We ran r2SCAN+rVV10 on Bi3AsSe3 in P2_1/m and found that its elongation of the equilibrium shape is 1.68, its flatness of the equilibrium shape is 1.096, its share of the equilibrium shape on its main form of face is 38 %, its mean surface energy of the equilibrium shape is 0.31 J/m², its formation energy of a 5 nm particle is -0.188 eV per atom and its sphericity of the equilibrium shape is 0.86.
We ran r2SCAN meta-GGA on TaMo2B2 in P4/mbm and found that its elongation of the equilibrium shape is 1, its flatness of the equilibrium shape is 1.06, its share of the equilibrium shape on its main form of face is 41 %, its mean surface energy of the equilibrium shape is 2.84 J/m², its formation energy of a 5 nm particle is -0.234 eV per atom and its sphericity of the equilibrium shape is 0.95.
We ran r2SCAN+rVV10 on Os3Te8 in R-3 and found that its elongation of the equilibrium shape is 1.14, its flatness of the equilibrium shape is 1, its share of the equilibrium shape on its main form of face is 40 %, its mean surface energy of the equilibrium shape is 0.902 J/m², its formation energy of a 5 nm particle is 0.138 eV per atom and its sphericity of the equilibrium shape is 0.94.
When HfTa5C4 in C2/m is calculated with r2SCAN meta-GGA, the elongation of the equilibrium shape is 1.08, the flatness of the equilibrium shape is 1.02, the share of the equilibrium shape on its main form of face is 56 %, the mean surface energy of the equilibrium shape is 2.48 J/m², the formation energy of a 5 nm particle is -0.404 eV per atom and the sphericity of the equilibrium shape is 0.87.